Task: estimate the AM05 result for Al2 Pt1 Ru3 Ti2 (I4̄m2, no. 119).
Answer: N(E) within ~0.2 eV of E_F 0.080 states/eV per atom

Q: What does SevenNet-l3i5 (machine-learned potential) give for IrRuO4 (Cmmm) (1 + 1 superlattice)?
A: The modulus of rigidity (Hill average) is 73.63 GPa, the Young's modulus (Voigt–Reuss–Hill average) is 201.5 GPa, the highest phonon frequency at q = 0 for the cell used in the calculation is 628.1 cm⁻¹, the Poisson's ratio (Voigt–Reuss–Hill average) is 0.368, the aggregate compressional wave velocity V_P is 6.258 km/s and the transverse acoustic velocity v_T in polycrystalline form is 2.856 km/s.

Task: estimate the SCAN result for BaBe2P2 (I4/mmm).
Answer: computed minimum direct band gap 0.535 eV

Q: What does DFT (LDA) give for As1 Hg1 La1 O1 (P4/nmm, no. 129) (remark: without LO-TO splitting)?
A: The highest Γ-point phonon frequency is 398 cm⁻¹.